Simulation summary

- hydroxylated m-HfO$_{2}$($\bar{1}$11) with terminal and bridging OH coverages of 2.3 and 2.3 nm⁻², Hf atom (in C10H10ClHf; bonded to 10 C and Cl, and to O of the surface) of the adsorbed product of the step O-H* + HfCp2Cl2 → O-Hf(C5H5)2Cl* + HCl, coverage 0.76 × 10¹⁴ cm⁻²: PBEsol ΔSCF on r2SCAN+rVV10 geometries (remark: not checked against measurements; the product may have lower forms; less sure for a transition metal in a compound) core-level Hf 4f7/2 binding-energy shift (relative to Hf bonded to 2 Cl and 10 C in gaseous HfCp2Cl2) -0.82 eV
- (101)-oriented α-cristobalite SiO$_{2}$ with a single-silanol surface concentration of 4.9 × 10¹⁴ cm⁻², Hf atom (in C4H9Cl2HfO; bonded to O and 2 Cl, and to 2 O of the surface) of the adsorbed product of the step O-HfCl3* + tBuOH → O-HfCl2(OtBu)* + HCl (earlier: HfCl4 binds at O-H and loses Cl as HCl), coverage 0.61 × 10¹⁴ cm⁻²: r2SCAN ΔSCF on r2SCAN+rVV10 geometries (remark: not checked against measurements; the product may have lower forms; less sure for a transition metal in a compound) Hf 4f7/2 XPS peak shift in binding energy, referenced to Hf with 4 bonded Cl neighbours in HfCl$_{4}$ vapour -1.52 eV, initial-state part of BE(Hf 4f7/2) − BE(4f7/2 of Hf bonded to 4 Cl in HfCl$_{4}$ gas) -0.91 eV, final-state component ΔE$_{final}$ of the Hf 4f7/2 shift from Hf bonded to 4 Cl in HfCl$_{4}$ gas -0.61 eV
- H–Si(110) (one Si–H bond per top-layer atom), Hf atom (in Cl3Hf; bonded to 3 Cl, and to Si of the surface) of the adsorbed product of the step Si-H* + HfCl4 → Si-HfCl3* + HCl, coverage 0.80 × 10¹⁴ cm⁻²: HSE06 ΔSCF on r2SCAN+rVV10 geometries (remark: not checked against measurements; the product may have lower forms; less sure, as electrons probably drifted into a level that the hole pulls down; less sure for a transition metal in a compound) Hf 4f7/2 XPS peak shift in binding energy, referenced to Hf with 4 bonded Cl neighbours in HfCl$_{4}$ vapour -2.53 eV
- bare β-Si$_{3}$N$_{4}$ (0001) surface, Hf atom (bonded to 4 N, and to 3 N of the surface) of intact adsorbed Hf(NMe2)4, coverage 0.67 × 10¹⁴ cm⁻²: r2SCAN ΔSCF on r2SCAN+rVV10 geometries (remark: not checked against measurements; the surface is metastable, as it has a lower form; partly dissociated, with a bond stretched by over 18%; less sure, as electrons probably drifted into a level that the hole pulls down; less sure for a transition metal in a compound) ΔBE(Hf 4f7/2) vs. Hf bound to 4 N in Hf(NMe2)4(g) 1.91 eV, final-state (screening) part of the Hf 4f7/2 shift (relative to Hf bonded to 4 N in gaseous Hf(NMe2)4) -1.28 eV